Simulation summary

With TM, we obtain for the neutral fluorine interstitial in Cu3 O4 Sr1 (Pm-3n) (32-atom cell) a density of states within about 0.4 eV of the Fermi level of 0.423 states/eV per atom.
Calculations on Al1 Sc5 Zn4 (P4/mmm) with PET-OMat-S (machine-learned potential) yield a volume of 19.0 Å³ per atom.
Calculations on gold on the platinum site in Ba1 Mg1 Pt2 Zn1 (I-4m2) (1 in 10) with PET-OMAD-S (machine-learned potential) yield a substitution energy of 0.29 eV.
With SevenNet-l3i5 (machine-learned potential), we obtain for Bi1 Cd1 Ga1 Te1 (Cm) a volume of 35.0 Å³ per atom.
Calculations on the (110) surface of Ge3 Pd2 Sc2 (Cmcm) (7.8 Å film) with HSEsol yield a work function of 3.58 eV.
Calculations on a neutral calcium-site vacancy in Ca3 Mg4 (P63/m) (28-atom cell, Mg-rich) with HSE06 (remark: doubtful: it includes the strain energy of another functional's geometry) yield a formation energy of 0.74 eV.
With r²SCAN, we obtain for a neutral yttrium-on-platinum antisite (next to 3 Ga, 1 Pd, 3 Pt and 4 Y) in Ga2 Pd1 Pt3 Y2 (P3m1) (32-atom cell, from the pure elements) a formation energy of 2.38 eV.
With r²SCAN, we obtain for a neutral hafnium-site vacancy (site 3 of 3) in C3 Hf3 N2 Zr2 (P1) (30-atom cell) a mean outward shift of the defect site's first shell of neighbours of 0.127 Å and a largest shift of a host atom of 0.135 Å.